Simulation summary

Cobalt on the iron site (site 3 of 5) in triclinic Fe<sub>10</sub>O<sub>11</sub> (iron oxide) in P-1, #2 (1 in 20) was studied in r²SCAN (remark: not the ground state), where its substitution energy equals 0.44 eV.

Within mBEEF, neutral antisite antimony on the gold sublattice in cubic AuAgSb (gold silver antimonide) in F-43m, #216 (24-atom cell, from the pure elements) (remark: doubtful: it includes the strain energy of another functional's geometry) is found to have a formation energy of 1.12 eV.

Within GAM, a neutral S vacancy (site 1 of 2) in Pb3SnS2Se2 in Pmm2 (32-atom cell, from the pure elements) (remark: doubtful: it includes the strain energy of another functional's geometry) is found to have a formation energy of 1.64 eV.

monoclinic NiAu<sub>2</sub> intermetallic in C2/m, #12 was studied in PBEsol, where its bulk modulus equals 185 GPa.

A (0 1 0) slab of orthorhombic In<sub>2</sub>GaAl<sub>2</sub>As<sub>5</sub> (indium gallium aluminum arsenide) in Imm2, #44 (8.3 Å film) was studied in PBEsol, where its ionization energy equals 5.06 eV.

Within HSE06, Mn substituting for Fe in CrFe2AlC in P4/mmm (1 in 12) is found to have a density of states within about 0.4 eV of the Fermi level of 0.290 states/eV per atom, a spin polarisation near the Fermi level of -10.82 %, a net spin moment of the cell of 44.94 μB and a largest spin moment on one atom of 3.419 μB.

tetragonal PtTl<sub>2</sub>Cl<sub>5</sub>Br in I4mm, #107 was studied in PBEsol (remark: without LO-TO splitting), where its highest zone-center phonon frequency equals 340 cm-1.

Within r2SCAN+D3(BJ), F substituting for S (site 1 of 4) in Bi3InS6 in Cmc21 (1 in 24) (remark: doubtful: it includes the strain energy of another functional's geometry) is found to have a substitution energy of -1.52 eV.

BiTlF6 in R-3 was studied in HSE06, where its calculated widest gap near the Fermi level equals 3.950 eV and its calculated gap between filled and empty levels equals 3.950 eV.

Within vdW-DF3-opt2, monoclinic LaGaSe<sub>2</sub> (lanthanum gallium selenide) in Pm, #6 is found to have a calculated widest gap near the Fermi level of 0.459 eV and a calculated gap between filled and empty levels of 0.459 eV.

Within PET-OMat-S (machine-learned potential), monoclinic Ag<sub>2</sub>Mn<sub>2</sub>AsS<sub>6</sub> in C2/m, #12 (remark: not the ground state) is found to have a volume of 20.6 Å³/atom.

Within HSE06, boron on the aluminum site (next to 2 As and 2 Sb) in orthorhombic Al<sub>4</sub>GaAs<sub>4</sub>Sb in F222, #22 (1 in 12) is found to have a lattice constant a of 4.042 Å, a lattice constant c of 28.55 Å, a mean distance from the doped site to its 4 nearest neighbours of 2.231 Å and a change in volume per atom of -3.125 %.

Lead on the indium site in D019 InTi<sub>3</sub> in P6<sub>3</sub>/mmc, #194 (1 in 6) was studied in PET-OMat-S (machine-learned potential), where its substitution energy equals 0.30 eV.

Within PBEsol, a neutral Cd vacancy (site 5 of 5) in Cd5ZnS5Te in P3m1 (36-atom cell, from the pure elements) is found to have a formation energy of 1.34 eV.

A neutral cadmium-site vacancy in rhombohedral Cd<sub>3</sub>Zn<sub>4</sub>Se<sub>7</sub> (cadmium zinc selenide) in R3, #146 (42-atom cell) was studied in AM05, where its calculated widest gap near the Fermi level equals 0.985 eV and its calculated gap between filled and empty levels equals 0.000 eV.

Within r²SCAN, hexagonal In<sub>3</sub>Ga<sub>4</sub>Ge<sub>2</sub> (indium gallium germanide) in P-62m, #189 is found to have a volume of 21.3 Å³/atom.